Q: What does r2SCAN give for Zr2CN in R-3m, rhombohedral?
A: The atomic volume is 13 Å^3/atom.

Task: estimate the HSE06 result for LaAs3O6 in P4332, cubic.
Answer: ΔHf -1.8 eV atom⁻¹

Task: estimate the r2SCAN+U result for Tl5V3O12 (thallium vanadium oxide) in C2/c, monoclinic.
Answer: atomic volume 16 Å^3/atom

Task: estimate the r2SCAN result for a (121)-oriented surface of Zr2Al5Si (zirconium aluminum silicide) in P21/m, monoclinic.
Answer: workfunction 4.0 eV